{"compound": "ScHf7TiN11", "space_group": "Cm", "method": "r2SCAN meta-GGA", "density [g/cm³]": 10.62, "energy above competing phases [meV/atom]": 43, "cohesive energy [eV/atom]": 7.18, "states at Fermi level [per eV per atom]": 0.16}
{"compound": "PbPtI6", "space_group": "C2/c", "method": "r2SCAN+rVV10", "density [g/cm³]": 6.43, "energy above competing phases [meV/atom]": 18, "cohesive energy [eV/atom]": 2.60}
{"compound": "RbZr2Ir3Pd2Al2As2", "space_group": "P63/mmc", "method": "r2SCAN meta-GGA", "density [g/cm³]": 9.21, "energy above competing phases [meV/atom]": 29, "cohesive energy [eV/atom]": 5.47, "states at Fermi level [per eV per atom]": 0.27}
{"compound": "W3Cu2SiC", "space_group": "Fd-3m", "method": "r2SCAN meta-GGA", "density [g/cm³]": 13.99, "energy above competing phases [meV/atom]": -17, "cohesive energy [eV/atom]": 6.42, "states at Fermi level [per eV per atom]": 0.06}
{"compound": "Fe2Co5Si", "space_group": "Pbam", "method": "r2SCAN meta-GGA", "density [g/cm³]": 8.23, "energy above competing phases [meV/atom]": 92, "cohesive energy [eV/atom]": 4.86, "states at Fermi level [per eV per atom]": 0.53}
{"compound": "Ta3VP4", "space_group": "Pmm2", "method": "r2SCAN meta-GGA", "density [g/cm³]": 9.83, "energy above competing phases [meV/atom]": 29, "cohesive energy [eV/atom]": 6.23, "states at Fermi level [per eV per atom]": 0.06}
{"compound": "Th2TeSe3", "space_group": "Pmn2_1", "method": "r2SCAN+rVV10", "density [g/cm³]": 8.58, "energy above competing phases [meV/atom]": 18, "cohesive energy [eV/atom]": 5.79}
{"compound": "CaSnAs2", "space_group": "Fdd2", "system": "spin-unpolarized", "method": "r2SCAN meta-GGA", "density [g/cm³]": 4.67, "cohesive energy [eV/atom]": 3.42}
{"compound": "Ra2CePtO6", "space_group": "P-3m1", "method": "r2SCAN+U", "density [g/cm³]": 9.15, "energy above competing phases [meV/atom]": 46}
{"compound": "NaLiMgSiTe4", "space_group": "I-4", "method": "r2SCAN meta-GGA", "density [g/cm³]": 3.80, "energy above competing phases [meV/atom]": 12, "cohesive energy [eV/atom]": 3.02}
{"compound": "wurtzite cadmium oxide", "lab value": "CdO (Fm-3m): cohesive energy = 147.5 kcal/mol (atomization energy per formula unit); CdO (rock salt, Fm-3m): density = 8.2386 g/cm³ (300 K, X-ray density)", "method": "r2SCAN meta-GGA", "density [g/cm³]": 6.56, "energy above competing phases [meV/atom]": 78, "cohesive energy [eV/atom]": 3.13}
{"compound": "NaSr3GaSbAsTe2", "space_group": "P2_1/c", "method": "r2SCAN+rVV10", "density [g/cm³]": 4.67, "energy above competing phases [meV/atom]": 35, "cohesive energy [eV/atom]": 3.62}
{"compound": "tribasic lead sulfate (Pb4O2(SO4)(OH)2)", "lab value": "density = 6.9 g/cm³ (powder, given as specific gravity)", "method": "r2SCAN+rVV10", "density [g/cm³]": 7.23, "energy above competing phases [meV/atom]": -10, "cohesive energy [eV/atom]": 4.26}
{"compound": "BaLa2Cu2N3", "space_group": "I4/mmm", "method": "r2SCAN meta-GGA", "density [g/cm³]": 6.62, "energy above competing phases [meV/atom]": 109, "cohesive energy [eV/atom]": 4.85, "states at Fermi level [per eV per atom]": 0.21}
{"compound": "Cr3B2", "space_group": "P4/mbm", "lab value": "Cr3B2 (phase not stated): density = 6.1 g/cm³", "method": "r2SCAN meta-GGA", "density [g/cm³]": 6.64, "energy above competing phases [meV/atom]": 34, "cohesive energy [eV/atom]": 4.87, "states at Fermi level [per eV per atom]": 0.66}
{"compound": "titanium dioxide", "space_group": "Cm", "lab value": "TiO2 (phase not stated): cohesive energy = 6.45 eV per atom (heats of formation); TiO2 (rutile, P42/mnm): density = 4.26 g/cm³ (specific gravity)", "method": "r2SCAN meta-GGA", "density [g/cm³]": 3.80, "energy above competing phases [meV/atom]": 108, "cohesive energy [eV/atom]": 6.67}